Calculated properties

compound  symmetry  method  result  observed
CrRb3TeF5  C2/m  r2SCAN+U  theoretical density 3.51 g/cm³; energy above the lowest-energy combination of other phases 79 meV atom⁻¹  -
C14 Os2Zr  -  DFT-PBE  theoretical density 15.40 g/cm³; crystal binding energy relative to isolated atoms 8.06 eV atom⁻¹; DOS at the Fermi level 0.85 per eV per atom  -
PdNiTi2  Pmm2  DFT-r2SCAN  theoretical density 7.49 g/cm³; crystal binding energy relative to isolated atoms 4.94 eV atom⁻¹; DOS at the Fermi level 1.004 per eV per atom  -
NaGeH3  R3m  DFT-r2SCAN  theoretical density 1.80 g/cm³; crystal binding energy relative to isolated atoms 2.44 eV atom⁻¹  -
Hg3Te2Br2  I213  r2SCAN+D4  theoretical density 7.53 g/cm³; energy above the lowest-energy combination of other phases -52 meV atom⁻¹  density = 7.59 g/cm³ (cubic, calculated from X-ray cell)
Zn2SiO4 (zinc silicate)  I-42d  DFT-PBE  theoretical density 4.50 g/cm³; energy above the lowest-energy combination of other phases 26 meV atom⁻¹; crystal binding energy relative to isolated atoms 4.76 eV atom⁻¹  Zn2SiO4 (willemite, R-3): density = 4 g/cm³
Re2B  Pnma  DFT-PBE  theoretical density 17.86 g/cm³; crystal binding energy relative to isolated atoms 7.52 eV atom⁻¹; DOS at the Fermi level 0.40 per eV per atom  -
VBeF4  Cmcm  r2SCAN+U  theoretical density 3.29 g/cm³; energy above the lowest-energy combination of other phases 33 meV atom⁻¹  -
MnNiTeO6  P42nm  r2SCAN+U  theoretical density 6.05 g/cm³; energy above the lowest-energy combination of other phases -16 meV atom⁻¹  -
CuMnP  P-62m  DFT-PBE  theoretical density 6.44 g/cm³; energy above the lowest-energy combination of other phases 224 meV atom⁻¹; crystal binding energy relative to isolated atoms 3.83 eV atom⁻¹; DOS at the Fermi level 0.41 per eV per atom  -
YCo3B2  P6/mmm  DFT-r2SCAN  theoretical density 7.42 g/cm³; crystal binding energy relative to isolated atoms 5.52 eV atom⁻¹; DOS at the Fermi level 0.321 per eV per atom  -
CeSrN2  P4/mmm  DFT-r2SCAN  theoretical density 6.26 g/cm³; energy above the lowest-energy combination of other phases 247 meV atom⁻¹; crystal binding energy relative to isolated atoms 4.99 eV atom⁻¹  -
TlMn2AsTe  P4/mmm  r2SCAN+rVV10  theoretical density 6.77 g/cm³; energy above the lowest-energy combination of other phases 21 meV atom⁻¹; crystal binding energy relative to isolated atoms 3.37 eV atom⁻¹  -
NiSr2PoO6  Fm-3m  r2SCAN+U  theoretical density 6.77 g/cm³; energy above the lowest-energy combination of other phases 30 meV atom⁻¹  -
Rb2LiAlSb2  P-4m2  DFT-PBE  theoretical density 3.84 g/cm³; energy above the lowest-energy combination of other phases 40 meV atom⁻¹; crystal binding energy relative to isolated atoms 2.47 eV atom⁻¹; DOS at the Fermi level 0.01 per eV per atom  -
NaBrF2  R-3m  r2SCAN+rVV10  theoretical density 3.32 g/cm³; energy above the lowest-energy combination of other phases 48 meV atom⁻¹; crystal binding energy relative to isolated atoms 2.90 eV atom⁻¹  -
Co9Cl  I4/mmm  DFT-PBE  theoretical density 7.20 g/cm³; energy above the lowest-energy combination of other phases 71 meV atom⁻¹; crystal binding energy relative to isolated atoms 4.68 eV atom⁻¹; DOS at the Fermi level 1.10 per eV per atom  -
K2LaAuTe3  P63/mmc  DFT-PBE  theoretical density 5.14 g/cm³; energy above the lowest-energy combination of other phases 0 meV atom⁻¹; crystal binding energy relative to isolated atoms 3.47 eV atom⁻¹; DOS at the Fermi level 0.016 per eV per atom  -
Sn2TiS4  Pbam  r2SCAN+rVV10  theoretical density 3.96 g/cm³; crystal binding energy relative to isolated atoms 4.36 eV atom⁻¹  -
NaSnN  P63mc  r2SCAN+rVV10  theoretical density 5.01 g/cm³; energy above the lowest-energy combination of other phases -24 meV atom⁻¹; crystal binding energy relative to isolated atoms 3.36 eV atom⁻¹  -
CdAgTlSe2  P2/m  r2SCAN+rVV10  theoretical density 7.33 g/cm³; energy above the lowest-energy combination of other phases 32 meV atom⁻¹; crystal binding energy relative to isolated atoms 2.89 eV atom⁻¹  -
Ir2Fe3  P-3m1  DFT-r2SCAN  theoretical density 13.92 g/cm³; energy above the lowest-energy combination of other phases 139 meV atom⁻¹; crystal binding energy relative to isolated atoms 5.70 eV atom⁻¹; DOS at the Fermi level 0.95 per eV per atom  -
NaMoN2  P63/mmc  DFT-r2SCAN  theoretical density 5.58 g/cm³; crystal binding energy relative to isolated atoms 4.55 eV atom⁻¹; DOS at the Fermi level 0.49 per eV per atom  -
SrEuS2O6  Pm  r2SCAN+rVV10  theoretical density 4.83 g/cm³; energy above the lowest-energy combination of other phases 88 meV atom⁻¹; crystal binding energy relative to isolated atoms 5.14 eV atom⁻¹  -
Ba2P7I  P21/m  DFT-r2SCAN  theoretical density 3.76 g/cm³; energy above the lowest-energy combination of other phases -27 meV atom⁻¹; crystal binding energy relative to isolated atoms 3.78 eV atom⁻¹  -
Fr2CsAgAt4  I-42m  r2SCAN+rVV10  theoretical density 6.46 g/cm³; energy above the lowest-energy combination of other phases 51 meV atom⁻¹  -
wurtz-kesterite FeAg2SiS4  -  DFT-r2SCAN  theoretical density 4.26 g/cm³; energy above the lowest-energy combination of other phases 4 meV atom⁻¹; crystal binding energy relative to isolated atoms 3.86 eV atom⁻¹  FeAg2SiS4 (monoclinic): density = 4.242 g/cm³ (single crystal, calculated from X-ray cell)
cubic perovskite BaRuO3  Pm-3m  DFT-r2SCAN  theoretical density 7.35 g/cm³; energy above the lowest-energy combination of other phases 28 meV atom⁻¹; crystal binding energy relative to isolated atoms 5.39 eV atom⁻¹; DOS at the Fermi level 0.25 per eV per atom  -
Cs3TeI  Pnma  DFT-PBE  theoretical density 3.65 g/cm³; energy above the lowest-energy combination of other phases 46 meV atom⁻¹; crystal binding energy relative to isolated atoms 2.38 eV atom⁻¹  -
Mn2BaTe3  Cmcm  DFT-r2SCAN  theoretical density 5.65 g/cm³; crystal binding energy relative to isolated atoms 3.62 eV atom⁻¹  -
ordered Hg0.5Zn0.5S  I-42d  r2SCAN+rVV10  theoretical density 6.18 g/cm³; energy above the lowest-energy combination of other phases 25 meV atom⁻¹; crystal binding energy relative to isolated atoms 2.71 eV atom⁻¹  -
Pd2TlSe3  P-3m1  DFT-PBE  theoretical density 7.34 g/cm³; energy above the lowest-energy combination of other phases -58 meV atom⁻¹; crystal binding energy relative to isolated atoms 3.28 eV atom⁻¹  -